Simulation summary

* Y<sub>4</sub>CdAs<sub>4</sub>S (R3m), -1% [0001] uniaxial strain: GGA-PBE directionally averaged hole effective mass (harmonic mean) 1.763 mₑ, E<sub>strain</sub> 0.377 meV/atom, uniaxial stress (+ tensile, − compressive) -0.342 GPa
* SnSiO4 (P2), -1% uniaxial strain along [010]: PBEsol+D3 directionally averaged hole effective mass (harmonic mean) 4.667 mₑ
* Ba3GeS4 (Pm-3m): optB88-vdW directionally averaged hole effective mass (harmonic mean) 0.568 mₑ
* gallium aluminum phosphide Ga<sub>5</sub>AlP<sub>6</sub> (P3m1), -1% [1-100] uniaxial strain: LDA directionally averaged hole effective mass (harmonic mean) 0.251 mₑ